Relaxed structures from a DFT study of atomic H adsorbed on Ru(0001) precovered with 3.1 Me-amd per nm²

They can include metastable forms and reference structures, such as a clean host or a free molecule. Learned potentials proposed many of the starting structures, and made any amorphous part.

A slab (C20H46N10Ru100), relaxed in rev-vdW-DF2 with the first 50 atoms held:
176
Lattice="13.5531 0 0 -6.7765 11.7373 0 0 0 25" pbc="T T F"
Ru 0 1.565 6
Ru 2.711 1.565 6
Ru 5.421 1.565 6
Ru 8.132 1.565 6
Ru 10.842 1.565 6
Ru -1.355 3.912 6
Ru 1.355 3.912 6
Ru 4.066 3.912 6
Ru 6.777 3.912 6
Ru 9.487 3.912 6
Ru -2.711 6.26 6
Ru 0 6.26 6
Ru 2.711 6.26 6
Ru 5.421 6.26 6
Ru 8.132 6.26 6
Ru -4.066 8.607 6
Ru -1.355 8.607 6
Ru 1.355 8.607 6
Ru 4.066 8.607 6
Ru 6.776 8.607 6
Ru -5.421 10.955 6
Ru -2.711 10.955 6
Ru 0 10.955 6
Ru 2.711 10.955 6
Ru 5.421 10.955 6
Ru 1.355 0.782 8.138
Ru 4.066 0.782 8.138
Ru 6.777 0.782 8.138
Ru 9.487 0.782 8.138
Ru 12.198 0.782 8.138
Ru 0 3.13 8.138
Ru 2.711 3.13 8.138
Ru 5.421 3.13 8.138
Ru 8.132 3.13 8.138
Ru 10.843 3.13 8.138
Ru -1.355 5.477 8.138
Ru 1.355 5.477 8.138
Ru 4.066 5.477 8.138
Ru 6.777 5.477 8.138
Ru 9.487 5.477 8.138
Ru -2.711 7.825 8.138
Ru 0 7.825 8.138
Ru 2.711 7.825 8.138
Ru 5.421 7.825 8.138
Ru 8.132 7.825 8.138
Ru -4.066 10.172 8.138
Ru -1.355 10.172 8.138
Ru 1.355 10.172 8.138
Ru 4.066 10.172 8.138
Ru 6.777 10.172 8.138
Ru -0.007 1.557 10.268
Ru 2.718 1.565 10.268
Ru 5.423 1.564 10.279
Ru 8.129 1.563 10.297
Ru 10.832 1.562 10.273
Ru -1.357 3.913 10.264
Ru 1.362 3.909 10.282
Ru 4.059 3.906 10.278
Ru 6.776 3.912 10.275
Ru 9.486 3.922 10.287
Ru -2.713 6.262 10.281
Ru 0 6.259 10.265
Ru 2.709 6.254 10.267
Ru 5.423 6.251 10.262
Ru 8.137 6.269 10.291
Ru -4.065 8.59 10.273
Ru -1.357 8.607 10.276
Ru 1.354 8.605 10.267
Ru 4.06 8.598 10.263
Ru 6.775 8.607 10.273
Ru -5.434 10.955 10.27
Ru -2.704 10.958 10.264
Ru 0.002 10.96 10.274
Ru 2.693 10.968 10.267
Ru 5.432 10.952 10.274
Ru 4.046 0.746 12.313
Ru 1.359 0.764 12.32
Ru -0.007 3.117 12.299
Ru 8.14 3.156 12.317
Ru -1.326 5.471 12.3
Ru 4.079 5.487 12.3
Ru 6.773 5.479 12.305
Ru 0.022 7.841 12.311
Ru 2.678 7.835 12.304
Ru 1.344 10.142 12.318
Ru 4.027 10.128 12.29
Ru -4.021 10.201 12.291
Ru -1.347 10.169 12.315
Ru 6.764 0.789 12.415
Ru 9.531 0.79 12.387
Ru 12.165 0.775 12.38
Ru 2.674 3.118 12.393
Ru 5.442 3.128 12.388
Ru 10.871 3.13 12.385
Ru 1.36 5.463 12.413
Ru 9.49 5.514 12.414
Ru -2.691 7.82 12.403
Ru 5.391 7.803 12.385
Ru 8.066 7.859 12.372
Ru 6.808 10.127 12.404
H 0.007 0.023 13.416
N 10.75 0.668 14.241
N 7.455 9.039 14.261
H 3.575 10.308 14.286
H -4.175 9.963 14.36
N 6.646 0.982 14.507
N 11.173 2.941 14.46
N 2.361 3.119 14.475
N 5.627 3.071 14.468
N 1.467 5.268 14.515
N 9.454 5.805 14.507
N -2.701 7.666 14.499
N 5.427 7.935 14.473
H 3.396 1.299 14.621
H 7.975 4.337 14.594
H 4.367 4.724 14.591
H -1.732 4.927 14.59
H 3.615 6.919 14.634
H -1.737 9.521 14.635
H 0.973 7.289 14.694
H 0.568 10.756 14.699
C 3.995 11.117 14.938
C 11.156 1.736 14.998
C 6.436 8.553 15.048
C -5.053 9.74 15.008
C 6.242 2.091 15.14
C 2.738 1.934 15.238
C -1.701 4.005 15.192
C 1.83 4.148 15.151
C 5.15 4.237 15.195
C -3.388 6.729 15.165
C 8.626 4.895 15.288
C 0.986 6.384 15.323
C 4.302 7.481 15.284
C -1.946 8.645 15.276
H 5.008 10.825 15.255
C 0.405 11.643 15.332
H -0.643 3.753 15.359
H 5.945 4.986 15.36
H -5.405 10.712 15.398
H 1.856 1.317 15.503
H -0.969 8.255 15.613
H -0.047 6.218 15.686
H 3.736 8.331 15.707
H 8.154 0.173 15.785
H 9.216 4.143 15.845
H -4.651 9.132 15.832
H 3.314 11.105 15.811
H 7.974 5.432 16.003
H 4.614 6.816 16.109
H -0.291 11.356 16.144
H 3.289 2.18 16.164
H 4.696 3.979 16.169
H -2.177 4.223 16.165
H 1.634 6.592 16.194
H -2.496 9.013 16.16
H 12.672 0.983 16.313
C 11.688 1.484 16.387
C 6.496 8.743 16.545
C 6.504 2.231 16.626
C 1.641 4.026 16.652
C -3.311 6.706 16.68
H 6.77 9.775 16.806
H 7.482 1.804 16.886
H 1.325 3.011 16.923
H 6.502 3.279 16.942
H 11.03 0.822 16.965
H 11.826 2.409 16.953
H 0.887 4.725 17.027
H -2.27 6.836 17.011
H 7.262 8.085 16.991
H 5.54 8.515 17.023
H 9.868 5.768 17.1
H -3.892 7.528 17.134
H 5.746 1.694 17.223
H 2.583 4.229 17.192

A slab (C20H46N10Ru100), relaxed in rev-vdW-DF2 with the first 50 atoms held:
176
Lattice="13.5531 0 0 -6.7765 11.7373 0 0 0 25" pbc="T T F"
Ru 0 1.565 6
Ru 2.711 1.565 6
Ru 5.421 1.565 6
Ru 8.132 1.565 6
Ru 10.842 1.565 6
Ru -1.355 3.912 6
Ru 1.355 3.912 6
Ru 4.066 3.912 6
Ru 6.777 3.912 6
Ru 9.487 3.912 6
Ru -2.711 6.26 6
Ru 0 6.26 6
Ru 2.711 6.26 6
Ru 5.421 6.26 6
Ru 8.132 6.26 6
Ru -4.066 8.607 6
Ru -1.355 8.607 6
Ru 1.355 8.607 6
Ru 4.066 8.607 6
Ru 6.776 8.607 6
Ru -5.421 10.955 6
Ru -2.711 10.955 6
Ru 0 10.955 6
Ru 2.711 10.955 6
Ru 5.421 10.955 6
Ru 1.355 0.782 8.138
Ru 4.066 0.782 8.138
Ru 6.777 0.782 8.138
Ru 9.487 0.782 8.138
Ru 12.198 0.782 8.138
Ru 0 3.13 8.138
Ru 2.711 3.13 8.138
Ru 5.421 3.13 8.138
Ru 8.132 3.13 8.138
Ru 10.843 3.13 8.138
Ru -1.355 5.477 8.138
Ru 1.355 5.477 8.138
Ru 4.066 5.477 8.138
Ru 6.777 5.477 8.138
Ru 9.487 5.477 8.138
Ru -2.711 7.825 8.138
Ru 0 7.825 8.138
Ru 2.711 7.825 8.138
Ru 5.421 7.825 8.138
Ru 8.132 7.825 8.138
Ru -4.066 10.172 8.138
Ru -1.355 10.172 8.138
Ru 1.355 10.172 8.138
Ru 4.066 10.172 8.138
Ru 6.777 10.172 8.138
Ru -0.001 1.556 10.262
Ru 2.714 1.575 10.291
Ru 5.42 1.566 10.28
Ru 8.131 1.564 10.263
Ru 10.842 1.558 10.266
Ru -1.361 3.904 10.262
Ru 1.354 3.913 10.272
Ru 4.067 3.895 10.274
Ru 6.772 3.915 10.275
Ru 9.488 3.91 10.265
Ru -2.727 6.273 10.265
Ru 0.01 6.258 10.274
Ru 2.699 6.259 10.271
Ru 5.428 6.262 10.264
Ru 8.133 6.264 10.271
Ru -4.068 8.607 10.294
Ru -1.365 8.604 10.273
Ru 1.348 8.6 10.27
Ru 4.074 8.609 10.27
Ru 6.782 8.607 10.279
Ru 5.415 10.947 10.282
Ru -5.424 10.951 10.277
Ru -2.713 10.964 10.286
Ru -0.001 10.955 10.266
Ru 2.718 10.95 10.282
Ru 1.351 0.781 12.304
Ru 6.805 0.775 12.3
Ru 12.208 0.792 12.301
Ru 8.155 3.148 12.305
Ru 10.814 3.137 12.303
Ru -1.393 5.432 12.289
Ru 9.478 5.446 12.315
Ru 4.115 5.505 12.296
Ru 6.78 5.477 12.312
Ru 2.715 7.806 12.321
Ru 5.402 7.79 12.313
Ru -4.06 10.197 12.318
Ru 1.348 10.159 12.302
Ru 4.065 0.819 12.412
Ru 9.49 0.772 12.41
Ru -0.03 3.105 12.385
Ru 5.442 3.121 12.403
Ru 2.645 3.165 12.37
Ru 1.384 5.433 12.403
Ru -2.667 7.832 12.384
Ru -0.034 7.82 12.386
Ru 8.123 7.822 12.412
Ru -1.329 10.174 12.382
Ru 4.031 10.165 12.399
Ru 6.8 10.163 12.403
H 1.359 7.066 13.417
N -1.467 7.723 14.245
N 2.031 4.346 14.26
H -1.827 5.618 14.294
H 3.977 5.212 14.359
N 9.571 0.593 14.511
N 4.005 1.115 14.499
N 5.47 2.921 14.497
N 0.015 3.224 14.475
N 7.988 7.949 14.505
N -1.063 10 14.458
N 7.043 10.072 14.487
N 3.682 10.178 14.477
H 6.357 0.252 14.588
H 0.076 0.408 14.581
H 7.102 4.216 14.625
H 9 6.121 14.642
H 4.678 8.338 14.633
H -4.016 11.174 14.633
H 11.835 2.078 14.667
H 9.083 2.617 14.68
C 1.003 3.879 15.045
C 3.081 5.047 15.001
C -1.46 6.443 14.956
C -1.096 8.801 15.007
C 3.148 11.209 15.149
C 4.673 2.07 15.157
C 4.037 8.991 15.249
C 7.505 9.012 15.159
C -0.409 11.073 15.2
C 6.669 11.268 15.229
C 3.155 0.233 15.285
C 9.091 1.713 15.312
C -1.095 2.74 15.288
C 6.298 3.836 15.277
H 2.754 6.043 15.348
H -0.457 6.172 15.322
C 8.521 6.857 15.31
H 0.642 10.822 15.409
H 3.144 8.394 15.521
H 5.596 11.278 15.48
H -1.742 3.57 15.63
H 5.734 4.718 15.64
H 2.287 0.772 15.706
H 8.058 1.553 15.673
H -2.18 6.43 15.795
H 3.45 4.458 15.855
H 7.732 6.321 15.871
H 9.286 7.207 16.029
H 6.776 3.347 16.145
H -6.295 11.416 16.148
H -3.08 11.48 16.117
H 9.739 1.924 16.183
H -0.755 2.166 16.169
H 4.593 9.233 16.172
H -0.92 11.302 16.153
H 0.369 8.079 16.399
C -0.623 8.568 16.42
C 1.016 4.147 16.532
C 2.949 11.086 16.649
C 4.545 2.162 16.665
H 1.342 5.175 16.745
C 7.489 8.997 16.674
H 2.595 10.081 16.912
H 8.997 0.072 17.026
H 3.522 1.931 16.988
H 4.805 3.157 17.039
H 0.025 4.008 16.976
H -1.299 7.903 16.974
H 7.249 7.995 17.05
H -0.524 9.501 16.982
H 1.718 3.475 17.053
H -5.077 9.272 17.086
H 6.748 9.691 17.083
H 5.21 1.437 17.167
H 3.897 11.249 17.193

A slab (C20H46N10Ru100), relaxed in rev-vdW-DF2 with the first 50 atoms held:
176
Lattice="13.5531 0 0 -6.7765 11.7373 0 0 0 25" pbc="T T F"
Ru 0 1.565 6
Ru 2.711 1.565 6
Ru 5.421 1.565 6
Ru 8.132 1.565 6
Ru 10.842 1.565 6
Ru -1.355 3.912 6
Ru 1.355 3.912 6
Ru 4.066 3.912 6
Ru 6.777 3.912 6
Ru 9.487 3.912 6
Ru -2.711 6.26 6
Ru 0 6.26 6
Ru 2.711 6.26 6
Ru 5.421 6.26 6
Ru 8.132 6.26 6
Ru -4.066 8.607 6
Ru -1.355 8.607 6
Ru 1.355 8.607 6
Ru 4.066 8.607 6
Ru 6.776 8.607 6
Ru -5.421 10.955 6
Ru -2.711 10.955 6
Ru 0 10.955 6
Ru 2.711 10.955 6
Ru 5.421 10.955 6
Ru 1.355 0.782 8.138
Ru 4.066 0.782 8.138
Ru 6.777 0.782 8.138
Ru 9.487 0.782 8.138
Ru 12.198 0.782 8.138
Ru 0 3.13 8.138
Ru 2.711 3.13 8.138
Ru 5.421 3.13 8.138
Ru 8.132 3.13 8.138
Ru 10.843 3.13 8.138
Ru -1.355 5.477 8.138
Ru 1.355 5.477 8.138
Ru 4.066 5.477 8.138
Ru 6.777 5.477 8.138
Ru 9.487 5.477 8.138
Ru -2.711 7.825 8.138
Ru 0 7.825 8.138
Ru 2.711 7.825 8.138
Ru 5.421 7.825 8.138
Ru 8.132 7.825 8.138
Ru -4.066 10.172 8.138
Ru -1.355 10.172 8.138
Ru 1.355 10.172 8.138
Ru 4.066 10.172 8.138
Ru 6.777 10.172 8.138
Ru 8.134 1.547 10.274
Ru 0 1.563 10.265
Ru 2.705 1.557 10.262
Ru 5.417 1.564 10.275
Ru 10.837 1.569 10.277
Ru -1.349 3.919 10.274
Ru 1.339 3.923 10.266
Ru 4.079 3.911 10.267
Ru 6.764 3.914 10.268
Ru 9.494 3.914 10.263
Ru -2.707 6.258 10.277
Ru -0.001 6.259 10.301
Ru 2.705 6.256 10.275
Ru 5.419 6.252 10.262
Ru 8.136 6.259 10.277
Ru -4.075 8.601 10.278
Ru -1.358 8.608 10.271
Ru 1.355 8.614 10.28
Ru 4.068 8.608 10.265
Ru 6.784 8.605 10.283
Ru -5.424 10.95 10.268
Ru -2.711 10.947 10.26
Ru 0.004 10.964 10.289
Ru 2.71 10.958 10.281
Ru 5.422 10.954 10.264
Ru 1.328 0.795 12.304
Ru 12.22 0.803 12.306
Ru -0.01 3.093 12.32
Ru 2.681 3.091 12.285
Ru 10.855 3.127 12.311
Ru 8.171 3.161 12.292
Ru 9.467 5.444 12.313
Ru 6.757 5.452 12.31
Ru 5.418 7.794 12.298
Ru -0.001 7.895 12.336
Ru -4.054 10.187 12.3
Ru -1.358 10.169 12.302
Ru 4.095 10.168 12.301
Ru 4.038 0.762 12.389
Ru 6.711 0.818 12.365
Ru 9.504 0.772 12.407
Ru 5.452 3.101 12.377
Ru -1.41 5.471 12.446
Ru 1.445 5.46 12.426
Ru 4.06 5.456 12.364
Ru -2.707 7.821 12.385
Ru 2.752 7.827 12.38
Ru 8.092 7.812 12.398
Ru 1.355 10.201 12.413
Ru 6.779 10.161 12.412
H 0.164 6.343 13.32
N 2.746 5.355 14.23
N 6.087 2.061 14.25
H 8.04 2.928 14.348
H 2.342 3.258 14.311
N 9.517 0.563 14.501
N 4.082 0.92 14.477
N -1.732 5.594 14.547
N 3.069 7.646 14.452
N -2.568 7.758 14.469
N 7.754 7.822 14.479
N 6.882 9.98 14.513
N 1.286 10.484 14.508
H 11.158 1.84 14.632
H 8.733 5.971 14.627
H 0.028 8.816 14.631
H -3.808 9.427 14.572
H 3.638 9.658 14.58
H 13.18 0.269 14.686
H -1.077 3.622 14.745
H -4.489 11.612 14.655
C 5.078 1.565 15.043
C 7.149 2.744 14.993
C 2.704 4.089 14.965
C 3.092 6.445 14.993
C 8.11 6.634 15.249
C -2.042 6.742 15.161
C 3.703 8.738 15.183
C 7.237 8.859 15.153
C -3.011 8.951 15.17
C 1.957 11.438 15.164
C 2.967 0.455 15.296
C 10.349 1.473 15.282
C 0.486 9.562 15.303
H -2.205 9.697 15.28
C 6.412 11.103 15.317
H 6.826 3.731 15.367
H 3.688 3.803 15.366
C -1.185 4.521 15.369
H 4.769 8.526 15.356
H 7.213 6.05 15.54
H 9.793 2.363 15.638
H 2.386 1.299 15.714
H 5.379 10.947 15.683
H 7.53 2.135 15.828
H 1.957 4.115 15.782
H -0.177 4.767 15.758
H -0.335 10.077 15.835
H 1.085 9.008 16.05
H -3.482 11.543 16.128
H 10.818 0.984 16.154
H -1.84 4.273 16.226
H 8.684 6.873 16.162
H -3.441 8.736 16.165
H 3.212 8.939 16.152
H -6.489 11.311 16.186
H 4.575 5.689 16.344
C 3.603 6.213 16.393
C 5.133 1.775 16.539
C -1.755 6.882 16.642
C 7.055 8.748 16.655
C 1.865 11.52 16.676
H 5.44 2.8 16.788
H -0.765 6.465 16.874
H 3.752 7.147 16.941
H 6.729 7.738 16.935
H 8.81 0.803 17.039
H 5.87 1.099 17.003
H 4.163 1.587 17.009
H 2.922 5.579 16.976
H -1.76 7.927 16.965
H 6.312 9.458 17.032
H 0.886 11.186 17.037
H 8.003 8.943 17.188
H 2.623 10.875 17.155
H -2.489 6.329 17.254

A slab (C20H46N10Ru100), relaxed in rev-vdW-DF2 with the first 50 atoms held:
176
Lattice="13.5531 0 0 -6.7765 11.7373 0 0 0 25" pbc="T T F"
Ru 0 1.565 6
Ru 2.711 1.565 6
Ru 5.421 1.565 6
Ru 8.132 1.565 6
Ru 10.842 1.565 6
Ru -1.355 3.912 6
Ru 1.355 3.912 6
Ru 4.066 3.912 6
Ru 6.777 3.912 6
Ru 9.487 3.912 6
Ru -2.711 6.26 6
Ru 0 6.26 6
Ru 2.711 6.26 6
Ru 5.421 6.26 6
Ru 8.132 6.26 6
Ru -4.066 8.607 6
Ru -1.355 8.607 6
Ru 1.355 8.607 6
Ru 4.066 8.607 6
Ru 6.776 8.607 6
Ru -5.421 10.955 6
Ru -2.711 10.955 6
Ru 0 10.955 6
Ru 2.711 10.955 6
Ru 5.421 10.955 6
Ru 1.355 0.782 8.138
Ru 4.066 0.782 8.138
Ru 6.777 0.782 8.138
Ru 9.487 0.782 8.138
Ru 12.198 0.782 8.138
Ru 0 3.13 8.138
Ru 2.711 3.13 8.138
Ru 5.421 3.13 8.138
Ru 8.132 3.13 8.138
Ru 10.843 3.13 8.138
Ru -1.355 5.477 8.138
Ru 1.355 5.477 8.138
Ru 4.066 5.477 8.138
Ru 6.777 5.477 8.138
Ru 9.487 5.477 8.138
Ru -2.711 7.825 8.138
Ru 0 7.825 8.138
Ru 2.711 7.825 8.138
Ru 5.421 7.825 8.138
Ru 8.132 7.825 8.138
Ru -4.066 10.172 8.138
Ru -1.355 10.172 8.138
Ru 1.355 10.172 8.138
Ru 4.066 10.172 8.138
Ru 6.777 10.172 8.138
Ru 0.004 1.564 10.274
Ru 2.713 1.564 10.278
Ru 5.417 1.561 10.295
Ru 8.123 1.561 10.277
Ru 10.836 1.558 10.266
Ru -1.351 3.91 10.28
Ru 1.349 3.905 10.278
Ru 4.066 3.912 10.274
Ru 6.774 3.923 10.286
Ru 9.485 3.914 10.263
Ru -2.711 6.257 10.264
Ru -0.002 6.256 10.268
Ru 2.712 6.251 10.262
Ru 5.426 6.269 10.293
Ru 8.13 6.261 10.282
Ru -4.071 8.611 10.277
Ru -1.356 8.606 10.267
Ru 1.348 8.598 10.262
Ru 4.062 8.606 10.277
Ru 6.78 8.589 10.274
Ru -5.413 10.957 10.265
Ru -2.709 10.96 10.273
Ru -0.018 10.966 10.264
Ru 2.72 10.952 10.267
Ru 5.409 10.951 10.261
Ru 1.332 0.749 12.313
Ru 12.205 0.75 12.325
Ru 10.835 3.113 12.315
Ru 5.428 3.155 12.316
Ru 1.368 5.489 12.3
Ru 4.063 5.478 12.305
Ru 9.518 5.466 12.301
Ru -2.687 7.842 12.306
Ru -0.031 7.836 12.306
Ru -1.367 10.142 12.317
Ru 1.327 10.134 12.284
Ru -4.058 10.175 12.316
Ru 6.815 10.205 12.292
Ru 4.054 0.792 12.418
Ru 6.82 0.787 12.382
Ru 9.452 0.763 12.395
Ru -0.029 3.122 12.393
Ru 2.732 3.128 12.387
Ru 8.15 3.132 12.382
Ru -1.35 5.463 12.409
Ru 6.778 5.514 12.417
Ru 2.682 7.803 12.388
Ru 8.152 7.818 12.404
Ru 5.355 7.86 12.369
Ru 4.092 10.131 12.368
H 10.86 1.488 13.42
N 8.038 0.669 14.239
N 4.722 9.106 14.252
H 0.898 10.302 14.288
H 6.675 9.967 14.352
N 3.94 0.997 14.509
N 8.41 2.951 14.462
N -0.307 3.142 14.479
N 2.914 3.082 14.465
N -1.256 5.267 14.511
N 6.72 5.815 14.507
N 8.177 7.629 14.499
N 2.715 7.966 14.476
H 0.749 1.334 14.636
H 5.467 4.145 14.637
H 1.65 4.733 14.575
H 9.054 4.94 14.591
H -3.759 8.945 14.62
H 0.924 6.912 14.653
H -1.767 7.284 14.69
H -2.098 10.786 14.699
C 1.277 11.124 14.948
C 8.392 1.751 15.007
C 3.707 8.619 15.043
C 5.782 9.79 14.996
C 3.528 2.104 15.14
C -0.876 4.151 15.148
C 0.056 1.95 15.234
C 9.083 4.018 15.194
C 2.429 4.248 15.186
C 7.391 6.771 15.162
C 5.905 4.908 15.302
C -1.754 6.377 15.316
C 1.598 7.502 15.293
C -4.55 8.548 15.277
H 2.284 10.853 15.3
C -2.298 11.662 15.337
H 12.723 1.317 15.447
H 10.141 3.765 15.368
H 3.221 5 15.352
H 5.461 10.781 15.363
H -2.788 6.206 15.669
H 1.01 8.346 15.7
H -5.119 9.419 15.658
H 5.433 0.209 15.817
H 5.069 5.434 15.8
H 6.157 9.186 15.837
H 0.568 11.106 15.797
H 6.486 4.377 16.08
H 1.925 6.861 16.131
H -4.055 8.056 16.133
H -3.007 11.351 16.128
H 0.562 2.184 16.188
H 1.968 3.994 16.157
H 8.602 4.24 16.164
H -1.114 6.59 16.193
H 9.911 1.089 16.365
C 8.892 1.518 16.411
C 3.746 8.852 16.535
C 3.78 2.241 16.628
C -1.091 4.015 16.644
C 7.287 6.857 16.672
H 4.044 9.884 16.768
H 4.77 1.844 16.889
H -1.428 3 16.895
H 8.263 0.806 16.96
H 8.945 2.445 16.989
H 3.744 3.286 16.953
H -1.842 4.72 17.016
H 6.286 6.573 17.019
H 7.502 7.866 17.04
H 4.485 8.19 17.017
H 2.774 8.665 17
H 3.038 1.675 17.218
H -0.156 4.196 17.203
H 8.002 6.17 17.16
